First-principles data

The (112) surface of yttrium dialuminide (I41/amd) was studied in r2SCAN, where its surface energy equals 1.12 J/m2. Within r2SCAN, the (102) surface of orthorhombic distrontium germanide is found to have a surface energy of 0.68 J/m2.